compound  symmetry  theory  result
Tl2Cd2Hf3S9  No. 12  r²SCAN+rVV10  magnetic moment 0.00 μ_B/atom
CrRh3  No. 194  r2SCAN  density 11.09 g cm⁻³; energy above the convex hull of competing phases 25 meV/atom; cohesive energy 5.08 eV atom⁻¹; N(EF) 1.02 per eV per atom
inverse trirutile Cr2MoO6  -  HSE06  E_form -2.11 eV atom⁻¹
Hg2Si5O12  P-4  PBE  E_form -2.22 eV atom⁻¹